ferroelectric orthorhombic HfO₂, N incorporated on the O sublattice (N(O)), charge 0, spin 1/2, on the O site with 3 Hf at a mean 2.10 Å, about C1 symmetry, nucleus: Hf with 6 O at 2.04 to 2.23 Å and 1 N at 2.18 Å, 2.18 Å from the atom with the most spin / PBEsol on HSE06 geometries (remark: the electron may be partly the host's own) / Voronoi atomic spin population ρ -0.004 electrons
α-quartz SiO2 [P3221], B on Si's site next to C on O's site, charge -1, spin 1, about C1 symmetry, nucleus: Si with 3 O at 1.63 to 1.64 Å and 1 C at 1.78 Å, 1.78 Å from the atom with the most spin / PBEsol on HSE06 geometries / Voronoi atomic spin population ρ 0.094 electrons
monoclinic ZrO₂ [#14], Fe incorporated on the Zr sublattice (Fe(Zr)), charge +1, spin 5/2, about C1 symmetry, nucleus: Zr with 7 O at 2.04 to 2.29 Å, 3.15 Å from the atom with the most spin / PBEsol on HSE06 geometries (remark: not a gapped ground state in this method) / Voronoi atomic spin population ρ 0.002 electrons
Si, Sb substitutional complexed with a vacancy (Sb(Si)–V(Si)), charge -2, spin 1/2, about D3d symmetry, nucleus: Si with 4 Si at 2.36 to 2.39 Å, 2.39 Å from the atom with the most spin, mean of 6 alike / HSE06 (remark: probably depends on the cell's size; sensitive to the k-mesh) / Voronoi atomic spin population ρ 0.024 electrons / s-orbital spin population in the atom's PAW sphere 0.002 electrons / atomic p spin population ρp (PAW sphere) 0.007 electrons / d-orbital spin population in the atom's PAW sphere 0.001 electrons
β-Si₃N₄, C incorporated on the N sublattice complexed with C incorporated on the Si sublattice (C(N)–C(Si)), charge +2, spin 1/2, on the N site with 3 Si at a mean 1.73 Å, about Cs symmetry, nucleus: Si with 4 N at 1.71 to 1.74 Å, 2.78 Å from the atom with the most spin, mean of 2 alike / HSE06 / Voronoi atomic spin population ρ 0.021 electrons / s-orbital spin population in the atom's PAW sphere 0.008 electrons / atomic p spin population ρp (PAW sphere) 0.013 electrons / d-orbital spin population in the atom's PAW sphere 0.003 electrons
zinc blende Si₀.₅Ge₀.₅ [#216], B interstitial defect (Bᵢ), an ordered alloy, charge 0, spin 1/2, about Cs symmetry, nucleus: Si with 1 B at 1.96 Å and 3 Ge at 2.38 to 2.47 Å, 2.92 Å from the atom with the most spin / DD-PBE0 on HSE06 geometries (remark: this charge is never the stable one) / Voronoi atomic spin population ρ 0.019 electrons
alpha-Al2O3 [R-3c], As on Al's site, charge -3, spin 1/2, about C1 symmetry, nucleus: As with 2 O at 1.99 to 2.01 Å, part of the defect and with the most spin / HSE06 (remark: this charge is never the stable one) / Voronoi atomic spin population ρ 0.529 electrons / s-orbital spin population in the atom's PAW sphere 0.002 electrons / atomic p spin population ρp (PAW sphere) 0.339 electrons / d-orbital spin population in the atom's PAW sphere 0.012 electrons
4H-SiC, Mn incorporated on the Si sublattice (Mn(Si)), 4H polytype, charge 0, spin 3/2, on the hexagonal site of Si, about C3v symmetry, nucleus: C with 3 Si at 1.84 to 1.85 Å and 1 Mn at 2.00 Å, 2.0 Å from the atom with the most spin / r2SCAN on HSE06 geometries (remark: may be spin-contaminated) / Voronoi atomic spin population ρ 0.076 electrons
ordered Hf₀.₅Zr₀.₅O₂ [#7], La incorporated on the Hf sublattice (La(Hf)), polar orthorhombic phase, Hf and Zr in alternate (001) planes, charge +1, spin 1, about C1 symmetry, nucleus: Hf with 7 O at 2.01 to 2.24 Å, 2.2 Å from the atom with the most spin / HSE06 (remark: a lower, rearranged state exists; the defect's images may have set the spin's place) / Voronoi atomic spin population ρ -0.018 electrons / s-orbital spin population in the atom's PAW sphere -0.001 electrons / atomic p spin population ρp (PAW sphere) -0.001 electrons / d-orbital spin population in the atom's PAW sphere -0.018 electrons
Si₂N₂O [#36], O antisite on the N site complexed with a Si vacancy (O(N)–V(Si)), charge 0, spin 1/2, about C1 symmetry, nucleus: Si with 1 O at 1.61 Å and 3 N at 1.69 to 1.79 Å, 2.51 Å from the atom with the most spin / r2SCAN on HSE06 geometries / Voronoi atomic spin population ρ 0.011 electrons
InGaZnO₄ [#10], Mn incorporated on the Ga sublattice (Mn(Ga)), Ga and Zn ordered in rows, charge 0, spin 2, about Cs symmetry, nucleus: In with 6 O at 2.14 to 2.25 Å, 3.63 Å from the atom with the most spin, mean of 2 alike / PBEsol on HSE06 geometries / Voronoi atomic spin population ρ 0.004 electrons
beta-Ga2O3 [C2/m], interstitial O next to interstitial O, charge -1, spin 1/2, about Ci symmetry, nucleus: Ga with 5 O at 1.84 to 1.98 Å, 1.97 Å from the atom with the most spin, mean of 2 alike / PBEsol on HSE06 geometries (remark: this charge is never the stable one) / Voronoi atomic spin population ρ -0.003 electrons